Calculated properties

ordered Hg0.75Zn0.25S (space group R3m, No. 160) | DFT (r2SCAN) | formation energy: -0.39 eV/atom
ordered Hf0.5Ti0.5GeO4 (space group Cmmm, No. 65) | DFT-PBEsol | formation energy: -2.49 eV/atom
AgLa (space group Cmcm, No. 63) | optB88-vdW | formation energy: -0.30 eV/atom
InAuZr (space group F-43m, No. 216) | rSCAN (remark: doubtful: it includes the strain energy of another functional's geometry) | formation energy: -0.59 eV/atom
InZrSe (space group P4/nmm, No. 129) | DFT (LDA) | formation energy: -0.86 eV/atom
CdGeAsP (space group I2_12_12_1, No. 24) | DFT-PBEsol | formation energy: -0.07 eV/atom
WNb2CN2 (space group Amm2) | DFT-PBEsol | formation energy: -0.89 eV/atom
Ti2As (space group P-62m) | BEEF-vdW | formation energy: -0.78 eV/atom
InRbCs2F6 (space group R-3, No. 148) | DFT (LDA) (remark: doubtful: it includes the strain energy of another functional's geometry) | formation energy: -2.94 eV/atom
ordered In0.5Ga0.5P0.5Sb0.5 (space group Cm, No. 8) | DFT-PBEsol | formation energy: -0.15 eV/atom
V3WS6Te2 (space group P3m1, No. 156) | DFT (r2SCAN) (remark: doubtful: it includes the strain energy of another functional's geometry) | formation energy: -0.77 eV/atom
Li2SiSe3 (space group Cc, No. 9) | r2SCAN+D3(BJ)-ATM (remark: doubtful: it includes the strain energy of another functional's geometry) | formation energy: -1.01 eV/atom